formula & system & method & remark & breaking Al-I bond distance at the TS [angstrom] & TS imaginary mode frequency with a frozen slab (absolute value) [cm-1] & total net Bader charge of the adsorbed species in the TS geometry [e] & ΔE$_{ZPE}$‡ for the forward reaction [eV] \\
\hline
Al(Me-amd)I* + I* formation from Al(Me-amd)I2* on the Al/Ir-terminated (110) facet of IrAl & Me-amd: N,N'-dimethylacetamidinate & rev-vdW-DF2 & the barrier may be too low, as DFT didn't follow the whole path & 3.42 & 34 & 0.12 & -0.01 \\